DFT results

Task: estimate the TASK result for interstitial H close to the interfaces between SiO<sub>2</sub> and both polar basal faces of 4H-SiC (model 3) (2.0 Å into the amorphous SiO<sub>2</sub> from interface 2, the C face, (000-1), of 4H-SiC against SiO<sub>2</sub>, bonded to 1 C at charge +1, bonded to 1 C at charge -1) (remark: one site in one model; includes a wider rearrangement of the stack; its depth differs with its charge; the same calculation in HSE06 missed its lab check).
Answer: +1/-1 CTL referenced to the 4H-SiC VBM 0.51 eV